Computed values

Crystal	Symmetry	Case	Functional	Remark	Result	experimental value
Fe2Zr3Si4	-	(010) film, about 8 Å thick (on the ordered crystal's own axes), with Mn for the outermost Fe	hybrid DFT (HSE06)	doubtful	WF 4.23 eV	-
cubic tin dioxide	No. 227	-	MACE-MPA-0 (machine-learned potential)	-	E_f -1.63 eV atom⁻¹	SnO2 (rutile, P42/mnm): formation enthalpy = -138.8 kcal/mol